polar Pca2₁ ZrO$_2$ containing Be on 3.12% of cation sites together with compensating O-site vacancies on 1.56% of O sites ((111) film, in-plane biaxial strain +2%, a single quasi-random Zr$_{31}$BeO$_{63}$ configuration) was studied in r2SCAN+rVV10, where its cell volume normalised by the number of cation sites equals 34.64 Å³, its avg. polar displacement of anions vs. ideal fluorite lattice sites equals 0.221 Å and its mean in-plane stress (tensile positive) equals 4.6 GPa.
gaseous MoO2Cl2 (N$_2$ bath gas at 100 Pa, reactant at 10 Pa) was studied in unimolecular rate theory on ωB97M-V//PBE0-D3(BJ) (remark: this method missed its lab check on main-group rates), where its upper bound on the total one-step unimolecular decomposition rate constant, as log10(k/s⁻¹), at 100 °C equals -39.3, its upper bound on the total one-step unimolecular decomposition rate constant, as log10(k/s⁻¹), at 200 °C equals -27.8, its upper bound on the total one-step unimolecular decomposition rate constant, as log10(k/s⁻¹), at 300 °C equals -20.4 and its upper bound on the total one-step unimolecular decomposition rate constant, as log10(k/s⁻¹), at 400 °C equals -15.4.
An inhibitor layer of pinacolborane (bound by HBpin + H* → BC6H12O2* + H2) on OH-terminated amorphous HfO$_2$ (6.7 OH nm⁻²) (surface cell area 1.19 nm²) was studied in r2SCAN+rVV10 (remark: this method missed its lab check on layers' densities and losses; one patch of a glass that a learned potential made; sensitive to the site; the full layer is bonded otherwise than a lone molecule), where its incremental reaction energy per molecule from 2.5 to 3.3 molecules per nm² equals -1.04 eV and its incremental reaction energy per molecule from 3.3 to 4.2 molecules per nm² equals 1.15 eV.
Within r2SCAN-D4//ωB97X-D3(BJ), the gas-phase dissociative electron attachment e⁻ + Sb(OEt)2 → Sb(OEt) + OEt⁻ (remark: not checked against measurements) is found to have a thermochemical onset at 0 K of 1.18 eV.
Within RPBE//rev-vdW-DF2, MeCp adsorbed on Ir(111) precovered with 5.6 CO per nm² (supercell area of 1.61 nm²) (remark: the same calculation in rev-vdW-DF2 missed its lab check on clean surfaces; the clean surface's cell may differ in width) is found to have an adsorption energy relative to that on the clean surface (positive = destabilized) of 0.78 eV.
fluorine incorporated in place of oxygen in an amorphous oxide of In, Ga and Zn in the atomic ratio 10:1:1 (O site originally coordinated by three In atoms at 2.01, 2.12 and 2.14 Å) was studied in HSE06 (relaxed in HSE06) (remark: a learned potential made the glass; not checked against measurements; one site in one model), where its reaction energy for filling the oxygen vacancy with ½F$_2$ (charge state 0 → +1, Fermi level at the CBM, negative if favorable) equals -3.98 eV and its reaction energy for filling the oxygen vacancy with ½F$_2$ (charge state +2 → +1, Fermi level at the CBM, negative if favorable) equals -4.34 eV.
[Zr(OH)$_4$(H$_2$O)$_2$](aq) + H⁺(aq) + Br⁻(aq) = [ZrBr(OH)$_3$(H$_2$O)$_2$](aq) + H$_2$O was studied in PBE0-D3(BJ)/SMD//B3LYP-D4 with no outer waters and a literature proton hydration energy (remark: not checked against measurements, and ωB97M-V/SMD's mean absolute error on binding constants is 8.1 log units), where its log K value for the reaction at 25 °C equals 9.3.
perovskite SrTiO3 ((001) film at +2% biaxial strain, space group Ima2, pseudocubic axes a ≤ b) was studied in r2SCAN+rVV10 (remark: not checked against measurements), where its a equals 3.975 Å, its cell parameter along the b axis equals 3.975 Å, its c equals 3.842 Å, its volume per formula unit equals 60.72 Å³ and its average M–X–M angle between connected octahedra equals 169.4 degrees.